Simulation summary

Q: What does hybrid DFT (HSE06) give for orthorhombic TiSi (010) in Cmcm (4.7 Å film)?
A: The density of electronic states g(E) within roughly 0.2 eV on either side of the Fermi level is 0.217 states/eV per atom.

Q: What does hybrid DFT (HSE06) give for neutral C in an interstitial position in orthorhombic IrTiGe in Pnma (24-atom cell)?
A: The density of electronic states g(E) within roughly 0.4 eV on either side of the Fermi level is 0.430 states/eV per atom.

Task: estimate the DFT (r2SCAN) result for In substituting for Ga (site 1 of 2) in Ga2AlN3 in P31m (1 in 12).
Answer: cell length a 5.499 angstrom, c-axis lattice parameter 5.158 angstrom, doped-site bond distance d_avg, averaged over the 4 nearest neighbours 2.105 angstrom and ΔV/V (per-atom volumes) 1.886 %

Task: estimate the DFT (r2SCAN) result for Ru substituting for Ga (site 1 of 2) in InGaP2 in P1 (1 in 8).
Answer: net spin magnetic moment per cell 0.994 Bohr magnetons and maximum local spin moment 0.446 Bohr magnetons

Task: estimate the DFT (PBEsol) result for orthorhombic Nb2Hf2CN2 in Imm2 (remark: without LO-TO splitting).
Answer: top zone-centre optical mode 632 cm-1

Task: estimate the hybrid DFT (HSE06) result for Pt incorporated on the Au sublattice (12-fold site) in tetragonal Au5SiSb in P4/mmm (1 in 20).
Answer: density of electronic states g(E) within roughly 0.4 eV on either side of the Fermi level 0.237 states/eV per atom

Task: estimate the RPA@r2SCAN result for In2AlGaO6 in Cm.
Answer: formation enthalpy -2.22 eV per atom

Task: estimate the hybrid DFT (HSE06) result for monoclinic Si2GeN4 (010) in P21/m (7.4 Å film).
Answer: ionization energy 6.60 eV